DFT results

According to r2SCAN, the (010) surface of Sr2Au3Ag (Cm) (9.4 Å film) has a DOS within ~0.2 eV of E$_F$ of 0.360 states/eV per atom.
At the PBEsol level, a Ru$_3$Rh$_3$Co(11$\bar{2}$0) slab (R3m, rhombohedral) (5.3 Å film) shows a DOS within ~0.2 eV of E$_F$ of 1.461 states/eV per atom, a degree of spin polarisation around E$_F$ of -7.59 % and a maximum spin magnetic moment on a single atom of 1.945 Bohr magnetons.
At the r2SCAN level, W3Mo (I4/mmm) shows a DOS within ~0.2 eV of E$_F$ of 0.442 states/eV per atom.
At the HSE06 level, TiNiAg (I4mm, tetragonal) shows a DOS within ~0.2 eV of E$_F$ of 0.284 states/eV per atom and an average v$_F$ of 5.457 10⁵ m/s.
According to AM05, a Mg$_3$ZnAl$_3$(10$\bar{1}$1) slab (P6$_3$/m, hexagonal) (7.7 Å film) has a DOS within ~0.2 eV of E$_F$ of 0.418 states/eV per atom.
According to vdW-DF3-opt1, a Nb(10$\bar{1}$0) slab (P6$_3$/mmc, hexagonal) (4.7 Å film) has a DOS within ~0.2 eV of E$_F$ of 1.771 states/eV per atom.
At the HSE06 level, a ZrNi$_4$P$_2$(001) slab (P4$_2$/mnm, tetragonal) (7.1 Å film) shows a DOS within ~0.2 eV of E$_F$ of 0.458 states/eV per atom.
At the HSEsol level, BaPt2As2 (I4/mmm) shows a DOS within ~0.2 eV of E$_F$ of 0.354 states/eV per atom.
According to r2SCAN+SOC, a Sc$_4$RuZnGa$_2$(10$\bar{1}$0) slab (R$\bar{3}$m, rhombohedral) (5.3 Å film) has a DOS within ~0.2 eV of E$_F$ of 0.647 states/eV per atom.
According to vdW-DF-cx, a sheet of TaMoS4 (Pmma) (3 layers) has a DOS within ~0.2 eV of E$_F$ of 0.471 states/eV per atom.
According to PBEsol, an Ag$_3$ZnIn$_8$(111) slab (Pm$\bar{3}$m, cubic) (11.3 Å film) (remark: doubtful) has a DOS within ~0.2 eV of E$_F$ of 0.429 states/eV per atom.
At the r2SCAN+SOC level, an IrCuZnGa(100) slab (I$\bar{4}$m2, tetragonal) (3.8 Å film) shows a DOS within ~0.2 eV of E$_F$ of 0.373 states/eV per atom.
At the PBEsol level, V$_3$B$_4$ (Immm, orthorhombic) shows a DOS within ~0.2 eV of E$_F$ of 0.402 states/eV per atom.
At the LDA level, Sr$_3$PdCu (P2$_1$/m, monoclinic) shows a DOS within ~0.2 eV of E$_F$ of 0.528 states/eV per atom.
According to AM05, a Mn$_2$AlSi(100) slab (I4/mmm, tetragonal) (7.5 Å film) has a DOS within ~0.2 eV of E$_F$ of 0.738 states/eV per atom, a degree of spin polarisation around E$_F$ of -6.89 % and a maximum spin magnetic moment on a single atom of 3.059 Bohr magnetons.
According to PBEsol, a TiAu$_2$Zn$_2$(001) slab (Cmcm, orthorhombic) (8.6 Å film) has a DOS within ~0.2 eV of E$_F$ of 0.628 states/eV per atom.
According to HISS, a RhGe$_4$(10$\bar{1}$0) slab (P3$_1$21, trigonal) (3.6 Å film) has a DOS within ~0.2 eV of E$_F$ of 0.313 states/eV per atom.
According to SG4, a sheet of TaMo4S10 (Cm) (2 layers) has a DOS within ~0.2 eV of E$_F$ of 0.251 states/eV per atom.
At the r2SCAN+SOC level, a TiRhSi(100) slab (Pnma, orthorhombic) (12.4 Å film) shows a DOS within ~0.2 eV of E$_F$ of 0.676 states/eV per atom.
At the optB88-vdW level, an Ir$_2$Rh(001) slab (I4$_1$/amd, tetragonal) (22.9 Å film) shows a DOS within ~0.2 eV of E$_F$ of 1.113 states/eV per atom.
According to r2SCAN+rVV10, Y$_2$AuSi$_2$ (P4/mbm, tetragonal) has a DOS within ~0.2 eV of E$_F$ of 0.508 states/eV per atom.
According to PBEsol, a Cu3Au-type PuPd$_3$(111) slab (4.7 Å film) has a DOS within ~0.2 eV of E$_F$ of 6.438 states/eV per atom.
According to r2SCAN, a W$_2$Cr(101) slab (I4/mmm, tetragonal) (11.6 Å film) has a DOS within ~0.2 eV of E$_F$ of 0.659 states/eV per atom.
According to r2SCAN+rVV10, a TiVGe(001) slab (P4/nmm, tetragonal) (14.0 Å film) has a DOS within ~0.2 eV of E$_F$ of 0.726 states/eV per atom, a degree of spin polarisation around E$_F$ of 34.57 % and a maximum spin magnetic moment on a single atom of 0.853 Bohr magnetons.
According to r2SCAN, Sc$_4$Pd$_2$NiZn (R$\bar{3}$m, rhombohedral) has a DOS within ~0.2 eV of E$_F$ of 0.705 states/eV per atom.
According to r2SCAN+SOC, the (10-10) surface of SrAu2Cu (R-3m) (7.7 Å film) (remark: doubtful) has a DOS within ~0.2 eV of E$_F$ of 0.297 states/eV per atom.
At the TM level, the (11-20) surface of Sc4C2SbTe (P-6m2) (3.4 Å film) (remark: doubtful) shows a DOS within ~0.2 eV of E$_F$ of 0.086 states/eV per atom.
According to HSE06, a Ba$_2$Cu$_3$O$_5$(010) slab (Immm, orthorhombic) (5.9 Å film) has a DOS within ~0.2 eV of E$_F$ of 0.266 states/eV per atom.
According to PBEsol, a Hf$_2$PtGe$_2$(010) slab (C2/m, monoclinic) (8.1 Å film) has a DOS within ~0.2 eV of E$_F$ of 0.731 states/eV per atom.
According to LDA (VWN), the (010) surface of VRh5 (Cmmm) (16.9 Å film) has a DOS within ~0.2 eV of E$_F$ of 0.958 states/eV per atom.
At the HSE06 level, MoCoGa (I4mm, tetragonal) shows a DOS within ~0.2 eV of E$_F$ of 0.504 states/eV per atom, a degree of spin polarisation around E$_F$ of -55.37 % and a maximum spin magnetic moment on a single atom of 1.652 Bohr magnetons.
At the rMS-RPBEl level, a BaSrPtZn(11$\bar{2}$0) slab (R3m, rhombohedral) (4.4 Å film) shows a DOS within ~0.2 eV of E$_F$ of 0.359 states/eV per atom.